First-principles data

Q: What does r2SCAN give for ScAuIn2 (I4/mmm)?
A: The mean atomic volume is 21.0 Å^3/atom.

Task: estimate the r2SCAN result for Li$_3$HoSb$_2$ (P$\bar{3}$m1, No. 164).
Answer: reflectivity (450 nm) 38 %, reflectivity (550 nm) 42 %, reflectivity (633 nm) 44 % and reflectivity (650 nm) 45 %

Q: What does r2SCAN give for La5Pt2Si2 (Cmce)?
A: The saturation magnetization is 0.024 T and the DOS spin polarization at E$_F$ is 4 %.

Task: estimate the r2SCAN result for Ca$_6$AgIn$_5$ (P2/m, No. 10).
Answer: average QTAIM atomic volume of Ca 15.5 Å³, average QTAIM atomic volume of Ag 36.2 Å³ and average QTAIM atomic volume of In 40.8 Å³